[RPBE//r2SCAN+rVV10] NH2-covered α-cristobalite SiO2(101) (coverage 4.9 nm⁻²), reaction N-H* + SiH(NMe2)3 → N-SiH(NMe2)2* + HNMe2 (first ligand exchange), computational cell spanning 1.63 nm^2 (remark: not checked against measurements; the surface is metastable, as it has a lower form): adsorption energy before reaction (negative if bound) = 0.49 eV, reaction energy (from the separated reactants to the separated products) = 0.19 eV, reaction energy (from the separated reactants to the separated products, at the best site found) = 0.16 eV, reaction energy (from the separated reactants to the adsorbed products, before desorption) = 0.54 eV, desorption energy of the gaseous product = -0.35 eV